First-principles data

GGA-PBEsol run on NaSbO3 (P4/mbm) (remark: doubtful) finished: calculated smallest direct gap = 1.605 eV [experiment: NaSbO3 (ilmenite, R-3): band gap 3.6 eV]
GGA-PBE run on Ta2NbVO10 (Pm) finished: calculated smallest direct gap = 1.681 eV